Q: What does PET-MAD-S 1.6 (machine-learned potential) give for monoclinic Cs$_{2}$HfF$_{4}$Br$_{2}$ (#12) (remark: doubtful: it relaxed to a cell whose proportions differ from the given one's by over 8%)?
A: The compression modulus is 15 GPa.

Q: What does HISS give for orthorhombic TiRhPtCu (#47)?
A: The compression modulus is 233 GPa.